Calculated properties

Within r²SCAN+rVV10, Ti-alloyed polar Pca2₁ Hf0.5Zr0.5O2 with Ti on 6.25% of cation sites ((111) film, -3% biaxial strain, Hf15Zr15Ti2O64 SQS cell, homogeneous polarization switching via Pbcm with O crossing the cation planes) (remark: not checked against measurements) is found to have an activation barrier for ferroelectric switching of 103.8 meV per formula unit, an E_reversed − E_initial (dopants fixed in place) of -3.6 meV per formula unit, a switched charge density along c divided by two (Ps) of 64.7 μC/cm2 and an out-of-plane spontaneous polarization of 39.1 μC/cm2.
Within r²SCAN+rVV10, the reaction Cl(g) + H* → HCl(g) (abstraction by a radical) at a surface Si atom on H/Si(110) (1.25 nm² surface cell) (remark: this method missed its lab check on barriers; no saddle was found) is found to have an energy barrier measured from the start of the path of 0.00 eV and an overall energy barrier including desorption (largest rise from any state to a later one) of 0.22 eV.
a 5-layer stack of BN in Ab Ca Ab Ba Ac stacking (sites lettered from the bottom, anions in capitals) was studied in rev-vdW-DF2 (remark: not checked against measurements), where its mean on-site electrostatic potential of layer 2 with respect to that of layer 1 (layers labeled from the bottom) equals -103.1 mV, its mean on-site electrostatic potential of layer 3 with respect to that of layer 2 (layers labeled from the bottom) equals 136.0 mV, its mean on-site electrostatic potential of layer 4 with respect to that of layer 3 (layers labeled from the bottom) equals 5.2 mV and its mean on-site electrostatic potential of layer 5 with respect to that of layer 4 (layers labeled from the bottom) equals 105.1 mV.
Within HSE, interstitial Ar in β-Ga2O3 in C2/m (remark: the carriers may be the host's own; a lower state may be missing; this method missed its lab check) is found to have a lowest stable charge state q of 0.00 e.
An N atom (in C6H19AlN3; bonded to H, 2 C and Al) of reacted Al(NMe2)3 (turned into C6H19AlN3 (with H from the slab, on Si)) on H–Si(100)(2×1) with one Si–H bond per dimer atom (adsorption density 0.85 nm⁻²) was studied in r²SCAN on r²SCAN+rVV10 geometries (remark: other products may be lower), where its N Bader charge (ground state) equals -1.31 e, its final-state Bader charge of N, including the core-hole charge equals -1.28 e and its number of electrons gained by the adsorbate on core-hole formation from Bader analysis, which overestimates the charge transfer equals 0.17.
Within r²SCAN, an H atom (neighbours Zn at 1.74 Å (which has 3 O), In at 1.83 Å (4 O); nearest O at 2.73 and 2.77 Å) at an O vacancy holding one H (charge +1; as H on metal; the missing O was bonded to 3 In and 1 Zn; nearest metals Zn at 1.9 Å, In at 2.0 Å, In at 2.4 Å, In at 2.4 Å and Ga at 3.5 Å) in amorphous-phase InGaZnO4 (remark: such values missed their lab check, which had only other elements; a learned potential made the glass) is found to have a ²H quadrupole coupling constant C_Q of 0.050 MHz and a quadrupolar asymmetry parameter ηQ of 0.59.
Within PBEsol on r²SCAN+rVV10 geometries, TiO2 (anatase, 8 f.u.) with Y on 1 of the Ti sites and 1 H in interstitial positions (stress-free P1 structure, lowest-energy arrangement identified, parent anatase axes, a ≤ b) (remark: this method missed its lab check) is found to have an optical dielectric constant along the a axis of 5.91, an ε^∞_bb of 6.22 and an ε∞ (E ∥ c) of 5.63.
the splitting of surface-bound CCHCHCHCHC into 2 surface-bound CHCHC fragments on silicon-terminated Mo3Si(110) was studied in harmonic transition-state theory on r²SCAN+rVV10//rev-vdW-DF2 (remark: the same calculation in rev-vdW-DF2 missed its lab check on barriers), where its log10 of the forward rate coefficient in s⁻¹ at 200 °C equals 1.3, its log10 of the forward rate coefficient in s⁻¹ at 300 °C equals 3.4, its log10 of the forward rate coefficient in s⁻¹ at 400 °C equals 4.8 and its log10 of the reverse rate constant in s⁻¹ at 300 °C, per site at unit coverages equals -2.9.